DFT results

crystal & symmetry & case & method & E$_{form}$ [eV atom⁻¹] & measured \\
\hline
CdI2-type NiTe$_{2}$ & - & - & r2SCAN+rVV10 & -0.24 & formation enthalpy = -21 kcal/mol (298 K) \\
BaBiBS$_{4}$ & C2/m & - & r2SCAN+rVV10 & -1.12 & - \\
NaAg3Ta12O32 & P222 & - & HSE06 hybrid DFT & -2.65 & - \\
Rb2MgCl4 & I4/mmm & - & r2SCAN+rVV10 & -2.31 & - \\
Cd$_{4}$BeTe$_{5}$ & I$\bar{4}$ & - & r2SCAN+rVV10 & -0.50 & - \\
GaSnSb & P-3m1 & - & r2SCAN+rVV10 & -0.07 & - \\
Cu$_{2}$InGaTe$_{4}$ & I$\bar{4}$ & - & r2SCAN meta-GGA & -0.35 & - \\
wurtzite-stannite Ag$_{2}$HgSnS$_{4}$ & - & - & r2SCAN+rVV10 & -0.29 & - \\
WNiP$_{2}$ & P6$_{3}$/mmc & - & r2SCAN meta-GGA & -0.50 & - \\
BaFeTeO$_{6}$ & C2 & - & r2SCANh & -1.79 & - \\
ScTa$_{2}$S$_{6}$ & C2/m & - & r2SCAN+D4 & -1.42 & - \\
CsU$_{3}$O$_{9}$ & P6/mmm & - & r2SCAN meta-GGA & -3.25 & - \\
Hf2N & Pnnm & no spin & r2SCAN meta-GGA & -1.35 & - \\
L12 MnPt$_{3}$ & - & - & r2SCAN meta-GGA & -0.52 & - \\
MgAg$_{6}$Al$_{3}$ & P2$_{1}$/m & - & r2SCAN meta-GGA & -0.08 & - \\
Sc$_{2}$SeS & R3m & - & r2SCAN meta-GGA & -1.98 & - \\
Na2Ag2Zn15 & R-3m & - & r2SCAN meta-GGA & -0.07 & - \\
SrMg$_{8}$Hg$_{7}$Zn$_{16}$S$_{32}$ & P$\bar{4}$2m & - & r2SCANh & -1.03 & - \\
NaAg$_{3}$TiTe$_{4}$ & P$\bar{4}$3m & - & r2SCAN+rVV10 & -0.48 & - \\
Cu8Ga7SbO16 & P1 & - & r2SCAN meta-GGA & -1.26 & - \\
Ho$_{4}$Ge$_{5}$Si$_{2}$ & P2/m & - & r2SCAN meta-GGA & -0.71 & - \\
Ti3Zn3N & Fd-3m & - & r2SCAN meta-GGA & -0.81 & - \\
Sc5Mo2 & C2/m & - & r2SCAN meta-GGA & 0.20 & - \\
TaV$_{5}$C$_{3}$ & C2/m & - & r2SCAN meta-GGA & -0.48 & - \\